Within r2SCAN+D4, monoclinic Bi1 H1 Li2 O3 (space group P2_1/m) is found to have a holes' least distance to the next band, among the states near their edge of 0.29 eV, a hole mass in the lightest direction of 0.32 mₑ, a holes' distance to the next band at their edge of 0.33 eV and a mean hole mass within the layers of 0.46 mₑ. Within r2SCAN+D4, orthorhombic Ge1 Hf1 Te4 (space group Cmc2_1) is found to have a holes' least distance to the next band, among the states near their edge of 0.19 eV, a hole mass in the lightest direction of 0.30 mₑ, a hole mass in the heaviest direction of 0.90 mₑ, a holes' distance to the next band at their edge of 0.29 eV, a ratio of the heaviest to the lightest hole mass within the layers of 3.0 and a hole mass in the lightest direction within the layers of 0.30 mₑ.